{"formula": "KInS2", "sg": "R-3m", "xc": "DFT (PBE)", "calculated density [g/cc]": 3.669, "average nearest-neighbour interatomic distance [Å]": 2.815, "lattice constant a [Å]": 3.941, "unit-cell edge length c [Å]": 22.01, "average of the 6 shortest interatomic distances from the In site [Å]": 2.690, "experiment": "a = 3.875, c = 21.794 Å (α-NaFeO2 type, 298 K)"}
{"formula": "Mn2CdZn", "sg": "P4/mmm", "xc": "LDA (VWN)", "calculated Eg [eV]": 0.0}